Calculated properties

[MACE-MPA-0 (machine-learned potential)] MnGaGe (P4/nmm), Re atom occupying a Mn lattice site (Re_{Mn}), on 1 of 8 sublattice sites: substitution energy = 0.5 eV
[r²SCAN] GdNbO4 (C2/c), P atom occupying an O lattice site (P_{O}) (3-fold site), on 1 of 16 sublattice sites (remark: doubtful: it includes the strain energy of another functional's geometry): substitution energy = 7.6 eV
[PET-MAD-S 1.6+D3(BJ) (machine-learned potential)] lithium niobite (LiNbO2), vanadium atom occupying a Nb lattice site, on 1 of 8 sublattice sites: substitution energy = 0.4 eV
[MACE-MPA-0 (machine-learned potential)] 4H-SiC (P63mc), Au substituting for Si (site 2 of 2), 1 in 16: substitution energy = 4.3 eV
[PBEsol] V3P (Pm-3n), Cl atom occupying a P lattice site (Cl_{P}), on 1 of 8 sublattice sites: substitution energy = 3.8 eV
[MACE-MPA-0 (machine-learned potential)] W2TiSi2C5 (P3m1), Al atom occupying a Si lattice site (Al_{Si}) (site 2 of 2), on 1 of 8 sublattice sites: substitution energy = 0.2 eV
[r2SCAN+rVV10] V4Mo3Co (P4/mmm), Nb atom occupying a Mo lattice site (Nb_{Mo}) (8-fold site), on 1 of 12 sublattice sites (remark: doubtful: it includes the strain energy of another functional's geometry): substitution energy = 0.4 eV
[OFR2] beta-Cr2N, In atom occupying a Cr lattice site (In_{Cr}), on 1 of 18 sublattice sites (remark: doubtful: it includes the strain energy of another functional's geometry): substitution energy = 2.7 eV
[r2SCAN+D3(BJ)-ATM] Ca3Ag2Zn (P4/mmm), Zr atom occupying a Ca lattice site (Zr_{Ca}) (next to 4 Ag and 4 Zn), on 1 of 12 sublattice sites: substitution energy = 0.3 eV
[PBEsol] L21 TiNi2Sn, Sb atom occupying a Sn lattice site (Sb_{Sn}), on 1 of 8 sublattice sites: substitution energy = 0.2 eV
[r²SCAN] Zr2PtNi2 (P4/mbm), Pd atom occupying a Pt lattice site (Pd_{Pt}), on 1 of 6 sublattice sites: substitution energy = 0.8 eV
[r2SCAN+SOC] Ti2CSb (R-3m), B atom occupying a C lattice site (B_{C}), on 1 of 7 sublattice sites: substitution energy = 0.8 eV